Computed values

Mg15V [P-6m2] was studied in r2SCAN, where its mean Bader atomic volume of magnesium equals 17.7 Å3 and its mean Bader atomic volume of vanadium equals 68.4 Å3.

Within r2SCAN, Zr$_6$AuC$_4$ [Cmcm, No. 63] is found to have a mean Bader atomic volume of zirconium of 13.3 Å3, a mean Bader atomic volume of gold of 28.6 Å3 and a mean Bader atomic volume of carbon of 15.2 Å3.

Tl$_2$SnCl$_2$F$_2$ [I4/mmm, No. 139] was studied in r2SCAN+rVV10, where its mean Bader atomic volume of thallium equals 30.1 Å3, its mean Bader atomic volume of tin equals 18.8 Å3, its mean Bader atomic volume of chlorine equals 31.5 Å3 and its mean Bader atomic volume of fluorine equals 15.4 Å3.

Sc$_4$CuAl$_3$ [P4/mmm, No. 123] was studied in r2SCAN, where its mean Bader atomic volume of scandium equals 12.4 Å3, its mean Bader atomic volume of copper equals 21.8 Å3 and its mean Bader atomic volume of aluminum equals 26.2 Å3.

La$_3$Cu$_3$Al$_8$ [Immm, No. 71] was studied in r2SCAN, where its mean Bader atomic volume of lanthanum equals 22.7 Å3, its mean Bader atomic volume of copper equals 21.2 Å3 and its mean Bader atomic volume of aluminum equals 18.4 Å3.

Within r2SCAN, Ti$_3$Ni$_2$Pd [P4/mmm, No. 123] is found to have a mean Bader atomic volume of titanium of 10.5 Å3, a mean Bader atomic volume of nickel of 16.5 Å3 and a mean Bader atomic volume of palladium of 20.6 Å3.

Within r2SCAN, Sr$_2$Zn$_3$Sn$_5$ [Ibam, No. 72] is found to have a mean Bader atomic volume of strontium of 21.5 Å3, a mean Bader atomic volume of zinc of 20.2 Å3 and a mean Bader atomic volume of tin of 31.5 Å3.

MnFeIr$_2$ [P4/mmm, No. 123] was studied in r2SCAN, where its mean Bader atomic volume of manganese equals 9.5 Å3, its mean Bader atomic volume of iron equals 9.6 Å3 and its mean Bader atomic volume of iridium equals 17.5 Å3.

CrAsO4 [Pnma] was studied in r2SCAN+U, where its mean Bader atomic volume of chromium equals 7.9 Å3, its mean Bader atomic volume of arsenic equals 7.4 Å3 and its mean Bader atomic volume of oxygen equals 13.0 Å3.

Within r2SCAN+rVV10, TlAgHgS$_2$ [C2/m, No. 12] is found to have a mean Bader atomic volume of thallium of 28.1 Å3, a mean Bader atomic volume of silver of 20.9 Å3, a mean Bader atomic volume of mercury of 24.6 Å3 and a mean Bader atomic volume of sulfur of 24.6 Å3.

Within r2SCAN+rVV10, C$_{20}$H$_{38}$N$_2$O$_8$ [P-1, No. 2] is found to have a mean Bader atomic volume of carbon of 7.4 Å3, a mean Bader atomic volume of hydrogen of 6.1 Å3, a mean Bader atomic volume of oxygen of 14.3 Å3 and a mean Bader atomic volume of nitrogen of 10.8 Å3.

Within r2SCAN, K$_3$Sb$_2$(NO$_3$)$_2$F$_7$ [C2/m, No. 12] is found to have a mean Bader atomic volume of potassium of 18.6 Å3, a mean Bader atomic volume of antimony of 18.4 Å3, a mean Bader atomic volume of nitrogen of 5.3 Å3, a mean Bader atomic volume of oxygen of 14.6 Å3 and a mean Bader atomic volume of fluorine of 15.3 Å3.

monoclinic Pb3US6 [P2_1/c, no. 14] was studied in r2SCAN+rVV10, where its mean Bader atomic volume of lead equals 24.1 Å3, its mean Bader atomic volume of uranium equals 17.4 Å3 and its mean Bader atomic volume of sulfur equals 28.3 Å3.

Ta5S8 [P312] was studied in r2SCAN+rVV10, where its mean Bader atomic volume of tantalum equals 13.3 Å3 and its mean Bader atomic volume of sulfur equals 21.2 Å3.

Fe$_2$Ni [Cmcm, No. 63] was studied in r2SCAN, where its mean Bader atomic volume of iron equals 11.3 Å3 and its mean Bader atomic volume of nickel equals 12.2 Å3.

Within r2SCAN, TaFe$_4$In [F-43m, No. 216] is found to have a mean Bader atomic volume of tantalum of 15.8 Å3, a mean Bader atomic volume of iron of 12.6 Å3 and a mean Bader atomic volume of indium of 16.5 Å3.

Within r2SCAN+rVV10, C10H16N2O8 [P-1] is found to have a mean Bader atomic volume of carbon of 7.8 Å3, a mean Bader atomic volume of hydrogen of 4.0 Å3, a mean Bader atomic volume of oxygen of 16.4 Å3 and a mean Bader atomic volume of nitrogen of 12.6 Å3.

Within r2SCAN+rVV10, Zn$_5$In$_2$Te$_8$ [I-4m2, No. 119] is found to have a mean Bader atomic volume of zinc of 17.2 Å3, a mean Bader atomic volume of indium of 24.0 Å3 and a mean Bader atomic volume of tellurium of 40.6 Å3.

Within r2SCAN, FeCoIr$_4$ [Cmc2$_1$, No. 36] is found to have a mean Bader atomic volume of iron of 9.4 Å3, a mean Bader atomic volume of cobalt of 9.9 Å3 and a mean Bader atomic volume of iridium of 15.3 Å3.

Within r2SCAN, Rh$_3$Sn$_2$Sb$_2$ [P2$_1$/c, No. 14] is found to have a mean Bader atomic volume of rhodium of 19.3 Å3, a mean Bader atomic volume of tin of 20.7 Å3 and a mean Bader atomic volume of antimony of 23.6 Å3.

Y$_4$PtSn$_8$ [Pmm2, No. 25] was studied in r2SCAN, where its mean Bader atomic volume of yttrium equals 17.3 Å3, its mean Bader atomic volume of platinum equals 26.6 Å3 and its mean Bader atomic volume of tin equals 29.7 Å3.

Within r2SCAN, NaCaRh$_4$Ge$_4$ [P4/mmm, No. 123] is found to have a mean Bader atomic volume of sodium of 9.0 Å3, a mean Bader atomic volume of calcium of 13.4 Å3, a mean Bader atomic volume of rhodium of 20.0 Å3 and a mean Bader atomic volume of germanium of 18.8 Å3.

monoclinic CaSiF6·2H2O [P21/c] was studied in r2SCAN, where its mean Bader atomic volume of calcium equals 11.5 Å3, its mean Bader atomic volume of hydrogen equals 1.9 Å3, its mean Bader atomic volume of silicon equals 2.3 Å3, its mean Bader atomic volume of oxygen equals 15.5 Å3 and its mean Bader atomic volume of fluorine equals 13.6 Å3.

ZrNi$_4$Ga [F-43m, No. 216] was studied in r2SCAN, where its mean Bader atomic volume of zirconium equals 12.8 Å3, its mean Bader atomic volume of nickel equals 12.3 Å3 and its mean Bader atomic volume of gallium equals 14.2 Å3.

Within r2SCAN, La$_3$PdSn$_3$ [C2/m, No. 12] is found to have a mean Bader atomic volume of lanthanum of 25.6 Å3, a mean Bader atomic volume of palladium of 25.4 Å3 and a mean Bader atomic volume of tin of 33.7 Å3.

Sc6Au5Sn [Immm] was studied in r2SCAN, where its mean Bader atomic volume of scandium equals 11.3 Å3, its mean Bader atomic volume of gold equals 28.4 Å3 and its mean Bader atomic volume of tin equals 29.0 Å3.

LaAu$_4$InAl$_2$ [R-3m, No. 166] was studied in r2SCAN, where its mean Bader atomic volume of lanthanum equals 21.9 Å3, its mean Bader atomic volume of gold equals 27.2 Å3, its mean Bader atomic volume of indium equals 18.3 Å3 and its mean Bader atomic volume of aluminum equals 8.7 Å3.

Within r2SCAN, LaMgTl [P-62m, No. 189] is found to have a mean Bader atomic volume of lanthanum of 26.5 Å3, a mean Bader atomic volume of magnesium of 10.9 Å3 and a mean Bader atomic volume of thallium of 48.5 Å3.

Within r2SCAN, K4P2O7 [P63/mmc] is found to have a mean Bader atomic volume of potassium of 20.0 Å3, a mean Bader atomic volume of phosphorus of 2.8 Å3 and a mean Bader atomic volume of oxygen of 18.1 Å3.

Within r2SCAN+rVV10, PbUBr$_6$ [C2/c, No. 15] is found to have a mean Bader atomic volume of lead of 25.1 Å3, a mean Bader atomic volume of uranium of 20.0 Å3 and a mean Bader atomic volume of bromine of 40.5 Å3.

Ca$_3$Ag$_4$Au$_4$ [Immm, No. 71] was studied in r2SCAN, where its mean Bader atomic volume of calcium equals 14.6 Å3, its mean Bader atomic volume of silver equals 21.5 Å3 and its mean Bader atomic volume of gold equals 28.8 Å3.

Within r2SCAN+U+rVV10, trigonal RbCrSnCl6 [P312, no. 149] is found to have a mean Bader atomic volume of rubidium of 28.6 Å3, a mean Bader atomic volume of chromium of 9.2 Å3, a mean Bader atomic volume of tin of 22.8 Å3 and a mean Bader atomic volume of chlorine of 33.0 Å3.